Simulation summary

With the RPA on a second structure type (on r²SCAN's orbitals), we obtain for HgAuTe2 in C2/m a chalcopyrite-phase relative energy from the random phase approximation (RPA) of 80 meV/atom and an abs(ΔE_RPA) vs. the chalcopyrite phase of 80 meV/atom.